Formula, Space group, Case, Theory, Remark, Result
gas-phase dissociative ionization e⁻ + Sc(NH2)(NEtMe)2 → Sc(NEtMe)2 + NH2⁺ + 2 e⁻, -, -, PBE0-D3(BJ)//ωB97X-D3(BJ), not checked against measurements, thermochemical threshold at 0 K 15.26 eV
"vacancy-compensated Ca-doped Pca2₁ Hf0.25Zr0.75O2, Ca on 6.25% of cation sites and vacancies on 3.12% of O sites", -, "stress-free, one quasi-random Zr23Hf7Ca2O62 cell, single domain, axis 1 the long one and 3 along the polarization as counted from fluorite", r²SCAN+rVV10, not checked against measurements, elastic stiffness C44 81 GPa; elastic stiffness C55 74 GPa; elastic stiffness C66 105 GPa
cubic Sc2O3, Ia-3, "nitrogen-vacancy pair (N_O–V_Sc), charge +2, on the Sc site with 6 O at 2.08 to 2.16 Å", r²SCAN, -, Bader partial charge q on one oxygen atom lying 1.9 Å from the defect center -0.76 e; Bader partial charge q on one oxygen atom lying 2.0 Å from the defect center -0.75 e; Bader partial charge q on one oxygen atom lying 2.4 Å from the defect center -1.33 e; Bader partial charge q on one oxygen atom lying 2.5 Å from the defect center -1.33 e; Bader partial charge q on one scandium atom lying 3.0 Å from the defect center 2.04 e; Bader partial charge q on one oxygen atom lying 3.1 Å from the defect center -1.39 e
ZrSiO4, I41/amd, Se on O's site, G₀W₀@r²SCAN + r²SCAN relaxation energies, an unsure finite-size correction; a charge may not be stable; the host's gap may be too narrow; not converged with the cell's size; not checked against measurements, trap level Et − Ev (+6/+5) 1.27 eV; trap level Et − Ev (+5/+4) 1.30 eV
oxidative addition reaction Ru(CO)3 + CH3CH2I → Ru(C2H5)I(CO)3 in the gas phase, -, -, ωB97X-D3(BJ), -, r(C···I) in the product (cleaved bond) 3.35 angstrom; Mayer bond order of the broken C-I bond in the product 0.00; MBO(Ru–C) for the new bond in the product 0.81
C-site vacancy in the interface region of SiO2 on a 4H-SiC(1-100) substrate, -, "3.7 Å into the 4H-SiC from interface 1, at a site bonded to 4 Si", HSE06, one site in one model; this method missed its lab check, isotropic 29Si hyperfine parameter at the most spin-polarized atom in charge state +1 -327.9 MHz
gaseous SbCl2(OtBu), -, name: (tert-butoxo)dichloroantimony, ωB97M-V//ωB97X-D3(BJ), not checked against measurements; the ion is at best metastable, IP_ad 9.37 eV
zinc-blende InP, F-43m, "indium self-interstitial (In_i), net spin 1 μB at charge +2 and 0 μB at charge +1", HISS, -, generalised configuration coordinate offset ΔQ between the +2 and +1 charge states 1.64 amu^½ Å; largest single-atom relaxation between charge states +2 and +1 0.08 angstrom
Ta, Im-3m, "1/2⟨111⟩ screw dislocation with an Ta interstitial, Burgers vector 1/2⟨111⟩, line along ⟨111⟩, one defect per 8.5 Å of line", PBEsol, the same calculation in r2SCAN missed its lab check; may not be converged with the cell's size, "Eb to the dislocation, positive if attractive 0.33 eV"
isolated Bi adatom on Mg(0001), -, -, RPBE, the same calculation in r2SCAN+rVV10 missed its lab check on metal adatoms, adatom binding energy relative to the free atom (negative = bound) -2.453 eV
Mn substituting for Al at the coincidence interface of Al3Sc(111) with Ta-terminated WC-type TaN(0001), -, "one solute atom per 0.87 nm², matched at 1:4 surface cells, rotated by 0°, TaN strained by -1.6% and -1.6%", PBEsol, "the same calculation in r2SCAN missed its lab check; an idealized interface, with no sites tried inside the TaN; the conductor would break within itself first", "Δ(2γ_int) per solute atom in the Rice-Wang model, solute on the Al3Sc fracture surface (negative = embrittling) -0.07 eV"
hexagonal La2O3, P-3m1, "Sr on La's site next to a vacancy of O, charge 0, spin 1/2, on the O site with 6 La at a mean 2.73 Å, about Cs symmetry, nucleus: La with 6 O at 2.30 to 2.76 Å, 3.93 Å from the atom with the most spin, mean of 2 alike", DD-PBE0 on HSE06 geometries, -, ∫(ρ↑ − ρ↓) dV over the atom's Voronoi cell 0.129 electrons
bare rhodium (111) substrate, -, "band of the in-plane vibration of H bonded to three Rh (the lower in wavenumber of 2 such; one mode per cell) at the reacting site before the step NMe2* + H* → HNMe2 (earlier: HNMe2 dissociates at a bond to H), 1.0 nm² cell", rev-vdW-DF2, not checked against measurements, IR intensity per cell with the field normal to the surface 0.0 km/mol
product complex for the gas-phase ligand-exchange reaction NbCl5 + In(CH3)3 → Nb(CH3)Cl4 + In(CH3)2Cl, -, singlet, ωB97X-D3(BJ), -, distance between the In and Cl atoms that become bonded in the reaction 2.57 angstrom; Mayer bond order of the new In–Cl bond made by the reaction 0.41
InAs, F-43m, "in shear on (110) along [1-10], other stresses relaxed", r²SCAN, -, E_strain at shear strain γ = 21% 68.9 meV atom⁻¹; E_strain at shear strain γ = 24.5% 91.8 meV atom⁻¹; E_strain at shear strain γ = 28% 117.3 meV atom⁻¹; E_strain at shear strain γ = 31.5% 145.1 meV atom⁻¹; E_strain at shear strain γ = 35% 175.1 meV atom⁻¹; E_strain at shear strain γ = 38.5% 206.5 meV atom⁻¹
α-quartz SiO2, P3_221, "vacancy-hydrogen pair (V_Si–H_i), in its lowest form at each charge", HSEsol, the supercell may bias an open shell's anisotropy; depends on the cell's size; not checked against measurements, "minimum eigenvalue of the elastic dipole tensor P(q = +1), electron chemical potential at the VBM (positive for a defect that expands the host) -24.1 eV; middle eigenvalue of the elastic dipole tensor, charge state +1, EF at the valence band maximum (positive for lattice expansion) 1.8 eV; largest principal value of the elastic dipole tensor in charge state +1 with the Fermi level at the VBM (positive for lattice expansion) 12.6 eV"
zinc-blende GaSb, -, "gallium-hydrogen pair (Ga_Sb–H_i), charge -1", r²SCAN, -, Bader partial charge q on one gallium atom lying 0.9 Å from the defect center 0.20 e; Bader partial charge q on one gallium atom lying 2.5 Å from the defect center 0.46 e; mean Bader charge per atom for 3 Ga atoms lying 2.7 Å from the defect center 0.21 e; mean Bader charge per atom for 3 Sb atoms lying 4.0 Å from the defect center -0.32 e; mean Bader charge per atom for 2 Sb atoms lying 4.3 Å from the defect center -0.32 e; mean Bader charge per atom for 2 Sb atoms lying 4.4 Å from the defect center -0.32 e
a single Sn adatom on bare β-Mo2N(001), -, -, transition-state theory on RPBE with rev-vdW-DF2's prefactor, the same calculation in r2SCAN+rVV10 missed its lab check on barriers, single-path hopping rate in the most favorable direction at 25 °C 0.0011 s⁻¹; single-path hopping rate in the most favorable direction at 100 °C 1.4 s⁻¹; single-path hopping rate in the most favorable direction at 250 °C 4800 s⁻¹; single-path hopping rate in the most favorable direction at 400 °C 440000 s⁻¹
gaseous HfCl(NH2), -, name: amidochlorohafnium, binary-encounter-Bethe (BEB) theory on G0W0 levels//ωB97X-D3(BJ), not checked against measurements; the spin-orbit correction may lower a closed shell slightly too much, "σ_ion (total, electron impact, 50 eV) 11.9 Å²; σ_ion (total, electron impact, 70 eV) 12.0 Å²; σ_ion (total, electron impact, 100 eV) 11.3 Å²; σ_ion (total, electron impact, 200 eV) 8.66 Å²; σ_ion (total, electron impact, 500 eV) 4.95 Å²; σ_ion (total, electron impact, 1000 eV) 2.97 Å²"
bare Cu(111) slab, -, "N atom (bonded to 2 H and C, and to Cu of the surface; one of 2 alike) of intact adsorbed ethylenediamine, coverage 1.14 per nm²", PBEsol ΔSCF on r²SCAN+rVV10 geometries, not checked against measurements, "core-level N 1s binding-energy shift (relative to N bonded to 2 H and C in gaseous ethylenediamine, a mean over 2 such atoms, after adding the adsorbate-free surface's work function) 0.05 eV"
gaseous Pt(MeCp)(NH2)3, -, -, PBE0-D3(BJ)//ωB97X-D3(BJ), a ground state's spin is unsure, ET − ES 12.0 kJ/mol
S diffusing along the (10-13)[1-210] STGB of hcp Ru, -, -, PBEsol, the same calculation in r2SCAN missed its lab check, ΔE for moving the solute from its most stable bulk Ru site to the segregation site (negative = downhill) -1.35 eV
WSi2, I4/mmm, "calcium diffusion by exchange with a vacancy, on Si's site, paired with a vacancy of Si", optB86b-vdW on r²SCAN geometries, not checked against measurements; activation energies built on it missed their lab check, "migration barrier within the (001) plane 1.32 eV; upper limit on the migration energy for diffusion in all three dimensions 2.07 eV; maximum saddle-point energy of the dopant-moving jumps, with the lowest dopant–vacancy pair as zero 0.16 eV"
additional Ar atom in a-W2N, -, mean over cells, r²SCAN, "not checked against measurements; a site's energy may be too low, if the glass itself settled; a cell of the glass isn't fully settled; a most stable site has a host atom moved to another place, and a lower one may have been missed; a learned potential made the glass", zero-point correction to the solution energy at the most stable site (from Ar gas) 0.04 eV